Calculated properties

r2SCAN run on Chevrel-phase SrMo₆S₈, single silicon impurity atom (remark: it replaces S) finished: heat of solution ΔH_sol at the solubility limit = 1.94 eV, relaxation volume ΔV_rel = -2.4 Å³ per solute atom
r2SCAN+rVV10 run on 1T-VS₂, single tin impurity atom (remark: it replaces V) finished: heat of solution ΔH_sol at the solubility limit = 1.09 eV, relaxation volume ΔV_rel = 13.6 Å³ per solute atom